Relaxed structures from a DFT study of Hf(MeCp)2Me(OMe) adsorbed on β-Si3N4(0001) with 6.0 NH2 and 6.0 NH per nm²

They can include metastable forms and reference structures, such as a clean host or a free molecule. Learned potentials proposed many of the starting structures, and made any amorphous part.

A slab (C14H65HfN69OSi45), relaxed in r2SCAN+rVV10 with the first 60 atoms held:
195
Lattice="13.1581 0 0 -6.5791 11.3953 0 0 0 33" pbc="T T F"
H 10.907 0.976 5
H 6.859 1.361 5
H 1.971 1.461 5
H 4.328 4.775 5
H 0.28 5.159 5
H 8.55 5.26 5
H -2.251 8.573 5
H 6.859 8.957 5
H 1.971 9.058 5
H 4.546 1.866 5.36
H -0.657 2.727 5.36
H 9.268 3.005 5.359
H -2.033 5.664 5.36
H 5.922 6.525 5.36
H 2.689 6.803 5.359
H 4.546 9.463 5.36
H -0.657 10.323 5.36
H -3.89 10.602 5.359
N 8.772 0 6.197
Si 10.487 0.212 6.197
Si 7.731 1.379 6.197
Si 1.52 2.207 6.197
N -0.203 2.392 6.197
N 4.609 2.426 6.197
N 8.752 2.779 6.197
N 2.193 3.798 6.197
Si 3.908 4.011 6.197
Si 1.152 5.177 6.197
Si 8.099 6.006 6.197
N -1.97 6.225 6.197
N 6.376 6.191 6.197
N 2.173 6.577 6.197
N -4.386 7.597 6.197
Si -2.672 7.809 6.197
Si 7.731 8.975 6.197
Si 1.52 9.804 6.197
N -0.203 9.989 6.197
N 4.609 10.023 6.197
N -4.406 10.375 6.197
N 4.386 0 7.649
N 10.985 1.02 7.649
N 1.97 1.372 7.649
N 6.782 1.406 7.649
Si 5.059 1.591 7.649
Si -1.152 2.42 7.649
Si 9.251 3.586 7.649
N -2.193 3.799 7.649
N 4.406 4.818 7.649
N 0.203 5.205 7.649
N 8.549 5.171 7.649
Si -1.52 5.389 7.649
Si 5.427 6.218 7.649
Si 2.672 7.384 7.649
N 4.386 7.597 7.649
N -2.173 8.617 7.649
N 1.97 8.969 7.649
N 6.782 9.003 7.649
Si 5.059 9.188 7.649
Si -1.152 10.017 7.649
Si -3.908 11.183 7.649
N 8.773 0.001 9.133
Si 10.494 0.201 9.103
Si 7.739 1.39 9.102
Si 1.506 2.208 9.102
N -0.219 2.393 9.095
N 4.618 2.413 9.095
N 8.761 2.792 9.095
N 2.192 3.799 9.131
Si 3.914 3.999 9.103
Si 1.159 5.189 9.102
Si 8.084 6.007 9.101
N -1.962 6.211 9.095
N 6.36 6.191 9.094
N 2.179 6.591 9.095
N -4.386 7.598 9.13
Si -2.666 7.798 9.102
Si 7.737 8.988 9.102
Si 1.506 9.805 9.102
N -0.219 9.99 9.095
N 4.617 10.01 9.095
N -4.399 10.389 9.095
N 10.995 1.001 10.559
N 1.953 1.377 10.555
N 6.796 1.418 10.557
Si 5.076 1.588 10.558
Si -1.161 2.409 10.557
Si 9.244 3.603 10.558
N 4.41 4.803 10.556
N 0.215 5.219 10.558
N 8.53 5.175 10.554
Si -1.505 5.387 10.557
Si 5.414 6.208 10.554
Si 2.666 7.401 10.556
N 4.384 7.597 10.645
N -2.167 8.6 10.556
N 1.95 8.973 10.557
N 6.793 9.018 10.555
Si 5.074 9.183 10.556
Si -1.163 10.006 10.556
Si -3.912 11.198 10.557
N 4.386 0.001 10.65
N -2.193 3.799 10.654
N -0.148 2.434 11.938
N 4.569 2.457 11.939
N 8.753 2.721 11.939
N 6.418 6.22 11.933
N -2.015 6.252 11.941
N 2.175 6.527 11.941
N -0.159 10.016 11.94
N 4.554 10.043 11.939
N -4.407 10.32 11.938
Si 10.476 0.223 12.02
Si 7.723 1.36 12.022
Si 1.55 2.212 12.019
Si 3.904 4.029 12.022
Si 1.149 5.163 12.017
Si 8.111 6.011 12.016
Si -2.683 7.825 12.019
Si 7.721 8.958 12.018
Si 1.535 9.804 12.021
N 2.198 3.804 12.183
N -4.386 7.598 12.177
N 2.193 11.393 12.191
H 4.154 1.825 12.624
H 9.511 2.678 12.62
H -0.477 3.138 12.599
H -2.454 5.62 12.611
H 2.936 6.477 12.618
H 6.078 6.892 12.621
H 4.129 9.408 12.614
H -3.648 10.271 12.618
H -0.501 10.694 12.62
N 10.948 1.131 13.414
N 6.721 1.284 13.429
N 2.122 1.374 13.414
N 4.338 4.93 13.432
N 0.146 5.099 13.433
N 8.672 5.182 13.413
N -2.247 8.725 13.429
N 6.715 8.878 13.421
N 2.094 8.972 13.43
H 1.82 0.419 13.535
H 11.931 1.37 13.452
H -0.506 5.866 13.544
H 6.033 9.611 13.546
H 6.066 2.034 13.594
H 8.373 4.231 13.567
H 5.317 5.132 13.576
H 1.785 8.019 13.562
H -1.268 8.933 13.568
H 10.636 0.755 14.299
H 7.196 1.005 14.276
H 2.066 1.891 14.281
H 3.899 4.607 14.283
H 0.677 4.946 14.282
H 8.677 5.706 14.276
H -2.684 8.405 14.282
H 7.203 8.673 14.282
H 2.025 9.508 14.283
H -2.177 4.197 14.898
H 9.089 2.324 15.031
H -0.017 2.7 14.97
H 6.382 11.372 15.086
H 8.953 0.032 15.813
C 9.345 3.009 15.827
C 10.36 3.992 15.758
H 3.734 10.277 15.772
H -5.252 11.032 15.902
C 0.111 2.559 16.035
C -6.285 11.36 16.06
C 3.183 10.978 16.415
C 0.264 1.313 16.698
H 6.373 10.618 16.684
H 6.987 1.866 16.804
H 0.121 4.654 16.809
O 10.61 0.547 16.935
C 0.192 3.595 17.006
C 10.382 4.667 17.005
C 8.747 3.053 17.109
H 2.714 10.398 17.219
H -2.127 5.485 17.278
Hf 11.189 2.342 17.392
C 7.657 2.163 17.615
C 9.399 4.08 17.835
H 8.05 1.249 18.071
C 0.362 1.585 18.077
C 0.326 2.993 18.269
H 7.06 2.674 18.372
H 0.439 0.844 18.858
H 9.179 4.36 18.853
H 0.378 3.501 19.219
C 10.807 2.186 19.61
H 9.752 1.97 19.812
H 11.394 1.365 20.032
H 11.061 3.087 20.178

A slab (C14H65HfN69OSi45), relaxed in r2SCAN+rVV10 with the first 60 atoms held:
195
Lattice="13.1581 0 0 -6.5791 11.3953 0 0 0 33" pbc="T T F"
H 10.907 0.976 5
H 6.859 1.361 5
H 1.971 1.461 5
H 4.328 4.775 5
H 0.28 5.159 5
H 8.55 5.26 5
H -2.251 8.573 5
H 6.859 8.957 5
H 1.971 9.058 5
H 4.546 1.866 5.36
H -0.657 2.727 5.36
H 9.268 3.005 5.359
H -2.033 5.664 5.36
H 5.922 6.525 5.36
H 2.689 6.803 5.359
H 4.546 9.463 5.36
H -0.657 10.323 5.36
H -3.89 10.602 5.359
N 8.772 0 6.197
Si 10.487 0.212 6.197
Si 7.731 1.379 6.197
Si 1.52 2.207 6.197
N -0.203 2.392 6.197
N 4.609 2.426 6.197
N 8.752 2.779 6.197
N 2.193 3.798 6.197
Si 3.908 4.011 6.197
Si 1.152 5.177 6.197
Si 8.099 6.006 6.197
N -1.97 6.225 6.197
N 6.376 6.191 6.197
N 2.173 6.577 6.197
N -4.386 7.597 6.197
Si -2.672 7.809 6.197
Si 7.731 8.975 6.197
Si 1.52 9.804 6.197
N -0.203 9.989 6.197
N 4.609 10.023 6.197
N -4.406 10.375 6.197
N 4.386 0 7.649
N 10.985 1.02 7.649
N 1.97 1.372 7.649
N 6.782 1.406 7.649
Si 5.059 1.591 7.649
Si -1.152 2.42 7.649
Si 9.251 3.586 7.649
N -2.193 3.799 7.649
N 4.406 4.818 7.649
N 0.203 5.205 7.649
N 8.549 5.171 7.649
Si -1.52 5.389 7.649
Si 5.427 6.218 7.649
Si 2.672 7.384 7.649
N 4.386 7.597 7.649
N -2.173 8.617 7.649
N 1.97 8.969 7.649
N 6.782 9.003 7.649
Si 5.059 9.188 7.649
Si -1.152 10.017 7.649
Si -3.908 11.183 7.649
N 8.773 0 9.133
Si 10.494 0.2 9.104
Si 7.739 1.39 9.102
Si 1.505 2.208 9.101
N -0.22 2.39 9.095
N 4.617 2.414 9.094
N 8.761 2.792 9.095
N 2.193 3.799 9.131
Si 3.914 3.999 9.102
Si 1.159 5.189 9.102
Si 8.085 6.006 9.102
N -1.961 6.21 9.096
N 6.361 6.191 9.094
N 2.181 6.591 9.095
N -4.386 7.597 9.132
Si -2.665 7.797 9.102
Si 7.737 8.987 9.102
Si 1.506 9.805 9.102
N -0.219 9.989 9.095
N 4.617 10.01 9.095
N -4.399 10.389 9.094
N 4.386 0.002 10.648
N 10.993 0.997 10.56
N 1.954 1.376 10.553
N 6.795 1.419 10.556
Si 5.076 1.588 10.555
Si -1.162 2.404 10.559
Si 9.247 3.601 10.557
N 4.411 4.803 10.555
N 0.218 5.219 10.558
N 8.532 5.173 10.556
Si -1.502 5.384 10.558
Si 5.415 6.208 10.555
Si 2.667 7.402 10.556
N 4.386 7.598 10.648
N -2.168 8.599 10.557
N 1.949 8.974 10.557
N 6.795 9.018 10.557
Si 5.074 9.185 10.558
Si -1.165 10.006 10.556
Si -3.911 11.198 10.555
N -2.191 3.796 10.653
N -0.147 2.428 11.938
N 4.564 2.456 11.935
N 8.754 2.723 11.938
N -2.016 6.25 11.94
N 6.421 6.219 11.936
N 2.175 6.525 11.938
N -0.163 10.018 11.939
N 4.556 10.045 11.942
N -4.403 10.321 11.937
Si 10.469 0.224 12.026
Si 7.719 1.363 12.021
Si 1.549 2.212 12.014
Si 3.902 4.03 12.02
Si 1.148 5.163 12.021
Si 8.115 6.006 12.019
Si -2.68 7.822 12.02
Si 7.728 8.958 12.017
Si 1.53 9.804 12.021
N 2.198 3.801 12.184
N -4.384 7.595 12.182
N 2.186 11.393 12.192
H 4.149 1.822 12.617
H 9.518 2.666 12.611
H -0.473 3.139 12.594
H -2.434 5.617 12.621
H 2.929 6.487 12.623
H 6.079 6.891 12.621
H 4.135 9.408 12.618
H -3.644 10.275 12.617
H -0.502 10.696 12.621
N 10.937 1.143 13.401
N 6.714 1.304 13.426
N 2.122 1.379 13.417
N 4.34 4.929 13.43
N 0.143 5.088 13.422
N 8.672 5.174 13.426
N -2.243 8.723 13.431
N 6.73 8.892 13.425
N 2.084 8.964 13.426
H 11.916 1.381 13.454
H 6.047 2.054 13.543
H 1.815 0.429 13.567
H 8.366 4.221 13.56
H 5.32 5.123 13.577
H -0.527 5.829 13.564
H 1.764 8.015 13.557
H -1.264 8.929 13.567
H 6.057 9.634 13.556
H 10.543 0.961 14.314
H 7.215 1.121 14.284
H 2.115 1.924 14.266
H 3.889 4.622 14.281
H 0.595 4.813 14.283
H 8.622 5.706 14.284
H -2.676 8.396 14.284
H 7.213 8.665 14.283
H 2.021 9.498 14.281
H 10.688 3.487 14.842
H -0.083 2.255 14.856
H 4.373 10.169 15.036
H 8.78 0.132 15.442
H -2.05 5.064 15.497
H 4.858 8.544 15.49
C -2.252 4.022 15.766
C -0.102 2.578 15.886
C 4.442 9.477 15.878
H -5.972 10.577 15.976
H 3.43 9.265 16.225
C 8.955 0.578 16.432
H 10.012 4.004 16.393
O 10.235 1.124 16.506
C -1.081 3.423 16.469
H 8.202 1.362 16.586
H 1.741 1.643 16.726
C 0.871 2.266 16.869
C 6.605 10.516 16.887
C 5.277 10.022 16.987
H 2.21 11.194 17.187
Hf 11.883 1.124 17.556
C -0.728 3.586 17.827
C 0.478 2.88 18.075
C -6.104 10.856 18.194
C 4.895 10.131 18.339
H -5.129 11.24 18.451
H -1.285 4.153 18.556
H 3.924 9.875 18.736
H 0.986 2.809 19.025
C 5.991 10.638 19.087
H 10.207 2.543 19.311
C 10.851 1.674 19.483
H 10.214 0.86 19.843
H 5.997 10.83 20.148
H 11.528 1.938 20.302
